DFT results

PET-MAD-S 1.6 (machine-learned potential) gives the (100) WTi2Si2 surface (P4/mbm) (slab thickness = 9.7 Å) an E_surf of 2.85 J m-2.

SevenNet-l3i5 (machine-learned potential) predicts that the (110) Mn8Si surface (I4/mmm) (slab thickness = 10.4 Å) has an E_surf of 2.88 J m-2.

AM05 gives the (11-20) ordered In0.5Ga0.5S0.25Te0.75 surface (R3m) (slab thickness = 8.3 Å) (remark: doubtful: it includes the strain energy of another functional's geometry) an E_surf of 0.18 J m-2.

PBEsol predicts that the (001) TaRhO4 surface (P2/c) (slab thickness = 7.7 Å) has an E_surf of 1.78 J m-2.

LDA gives the (110) surface of chalcopyrite GaAlAs2 (I-42d) (18.0 Å film) (remark: doubtful: it includes the strain energy of another functional's geometry) an E_surf of 0.91 J m-2.

HSE06 gives the (110) CuRhYLa surface (F-43m) (slab thickness = 4.9 Å) (remark: doubtful: it includes the strain energy of another functional's geometry) an E_surf of 0.73 J m-2.

PET-OMat-S (machine-learned potential) gives the (100) Hg3BeS4 surface (I-42m) (slab thickness = 11.2 Å) an E_surf of 0.43 J m-2.

HSE06 predicts that the (001) Cu5Au2Pd4 surface (C2/m) (slab thickness = 11.6 Å) (remark: doubtful: it includes the strain energy of another functional's geometry) has an E_surf of 1.31 J m-2.

PET-OMat-S (machine-learned potential) predicts that the (100) surface of LaPt (Cmcm) (3.9 Å film) has an E_surf of 0.78 J m-2.

r2SCAN predicts that the (001) surface of HfNb2Mo8 (C2/m) (13.7 Å film) has an E_surf of 3.20 J m-2.

PBEsol predicts that the (100) ordered Zr0.5Ti0.5Ge0.5Si1.5 surface (C2) (slab thickness = 6.5 Å) has an E_surf of 1.82 J m-2.

MACE-MPA-0 (machine-learned potential) gives the (010) MoPAs surface (Cmc21) (slab thickness = 17.2 Å) an E_surf of 0.79 J m-2.

HSE06 gives the (010) BiCu2Ba2S5 surface (C2/m) (slab thickness = 4.0 Å) (remark: doubtful: it includes the strain energy of another functional's geometry) an E_surf of 0.35 J m-2.

PBEsol predicts that the (100) MnPdCaGe2 surface (I-4m2) (slab thickness = 8.3 Å) has an E_surf of 1.32 J m-2.

r2SCAN predicts that the (11-20) Cu4NaS4 surface (P-3m1) (slab thickness = 5.6 Å) has an E_surf of 0.50 J m-2.

HSEsol+SOC gives the (11-20) NbTiHfN3 surface (P3m1) (slab thickness = 6.2 Å) (remark: doubtful: it includes the strain energy of another functional's geometry) an E_surf of 2.83 J m-2.

HSE06 predicts that the (010) surface of Zr2NiCu (P21/m) (8.3 Å film) (remark: doubtful: it includes the strain energy of another functional's geometry) has an E_surf of 1.93 J m-2.

PBEsol gives the (10-11) Rh4Ir surface (R-3m) (slab thickness = 9.3 Å) an E_surf of 2.90 J m-2.

BEEF-vdW predicts that the (001) CuHf2Si4 surface (Cmcm) (slab thickness = 3.6 Å) (remark: doubtful: it includes the strain energy of another functional's geometry) has an E_surf of 1.79 J m-2.

PET-OMAD-S (machine-learned potential) gives the (001) Ag8Pt surface (I4/mmm) (slab thickness = 4.0 Å) an E_surf of 1.26 J m-2.

vdW-DF-cx predicts that the (100) surface of HfTaN (P4/nmm) (4.9 Å film) (remark: doubtful: it includes the strain energy of another functional's geometry) has an E_surf of 3.02 J m-2.

vdW-DF3-opt1 gives the (11-20) V3HfC4 surface (R-3m) (slab thickness = 4.5 Å) (remark: doubtful: it includes the strain energy of another functional's geometry) an E_surf of 3.52 J m-2.

PBEsol predicts that the (0001) AlZn3Ag3 surface (P63/m) (slab thickness = 4.4 Å) has an E_surf of 0.97 J m-2.

r2SCAN gives the (100) surface of TaIrO4 (C2/m) (17.8 Å film) an E_surf of 1.67 J m-2.

HSEsol predicts that the (10-10) Al3NiIr2Y3 surface (P-62m) (slab thickness = 17.9 Å) (remark: doubtful: it includes the strain energy of another functional's geometry) has an E_surf of 1.73 J m-2.

HSE12 gives a (010)-oriented surface of barium zincate (BaZnO2) (Pna21) (slab thickness = 11.0 Å) (remark: doubtful: it includes the strain energy of another functional's geometry) an E_surf of 0.49 J m-2.

PET-OMat-S (machine-learned potential) gives the (010) Al2AuZr surface (Cmcm) (slab thickness = 15.3 Å) an E_surf of 1.54 J m-2.

r²SCAN+D3(BJ) gives the (100) surface of Mg2Ga2Al3 (C2/m) (4.7 Å film) (remark: doubtful: it includes the strain energy of another functional's geometry) an E_surf of 1.01 J m-2.

MACE-MPA-0 (machine-learned potential) predicts that the (110) surface of Ca2Au3Al4Si2 (Cmmm) (4.1 Å film) has an E_surf of 0.95 J m-2.

r2SCAN gives the (11-20) surface of CrTiHfN3 (P3m1) (7.7 Å film) (remark: not the ground state; doubtful: it includes the strain energy of another functional's geometry) an E_surf of 2.60 J m-2.

rev-vdW-DF2 predicts that the (100) Ni3Ge surface (I4/mmm) (slab thickness = 5.4 Å) (remark: doubtful: it includes the strain energy of another functional's geometry) has an E_surf of 2.06 J m-2.

r2SCAN gives the (100) IrSiTe surface (P21/c) (slab thickness = 11.5 Å) an E_surf of 0.82 J m-2.